Computed values

Nb1 O5 Ta1 [C2/m, #12], -2.4% [010] uniaxial strain | r2SCAN meta-GGA | longest distance from Ta to its first shell of neighbours 2.145 Å | mean transverse strain 0.475 %
Nb3 P4 Ta1 [Pm, #6], +0.5% [001] uniaxial strain | GGA-PBE | longest distance from Ta to its first shell of neighbours 2.650 Å | mean transverse strain -0.182 %
Mo2 Sc1 Ta1 [P2/m, #10], +2% biaxial strain parallel to (001) | GGA-PBE | longest distance from Ta to its first shell of neighbours 3.318 Å | strain normal to the (001) plane -2.122 %
Nb1 Se3 Ta1 [P2₁/m, #11], -1.5% [010] uniaxial strain | GGA-PBE | longest distance from Ta to its first shell of neighbours 2.741 Å | mean transverse strain 0.362 %
Bi1 O6 Pb2 Ta1 [Amm2, #38] | GGA-PBE | longest distance from Ta to its first shell of neighbours 1.928 Å
M'-YTaO₄ [P2/c, #13], -1.5% biaxial strain parallel to (001) | GGA-PBEsol | longest distance from Ta to its first shell of neighbours 2.213 Å | strain normal to the (001) plane 1.039 %
ZrTa2C3 [P21/m], -1% uniaxial strain along [001] | r2SCAN meta-GGA | longest distance from Ta to its first shell of neighbours 2.264 Å | mean transverse strain 0.246 %
As2 Br2 Ga1 Ta1 [Pm, #6], at 1.5 GPa | PBE+D3(BJ) | longest distance from Ta to its first shell of neighbours 2.927 Å | change in volume -3.962 %
Co5 Ir1 Ta2 [Amm2, #38] | GGA-PBEsol | longest distance from Ta to its first shell of neighbours 2.667 Å
H2 Sc1 Ta1 [Pmmm, #47], -0.75% biaxial strain parallel to (001) | GGA-PBEsol | longest distance from Ta to its first shell of neighbours 1.898 Å | strain normal to the (001) plane 0.617 %
O5 Ta2 [Cmmm, #65], -1% biaxial strain parallel to (010) | DFT-LDA | longest distance from Ta to its first shell of neighbours 2.194 Å | strain normal to the (010) plane 0.634 %
TaNb5N6 [Imm2] | r2SCAN meta-GGA | longest distance from Ta to its first shell of neighbours 2.223 Å